First-principles data

ScZnGa2 (Cmcm) by r²SCAN => electric field gradient V_zz at Sc 1.70 ×10²¹ V/m², asymmetry parameter of the electric field gradient at Sc 0.93, unsigned quadrupole coupling constant (QCC) of Sc 9.07 MHz, frequency of the uppermost Sc NQR line 1.76 MHz, electric field gradient V_zz at Zn -2.29 ×10²¹ V/m², asymmetry parameter of the electric field gradient at Zn 0.68
Li5SbSe4 (Immm) by r²SCAN => electric field gradient V_zz at Sb 2.74 ×10²¹ V/m², asymmetry parameter of the electric field gradient at Sb 0.51, unsigned quadrupole coupling constant (QCC) of Sb 36.0 MHz, frequency of the uppermost Sb NQR line 10.3 MHz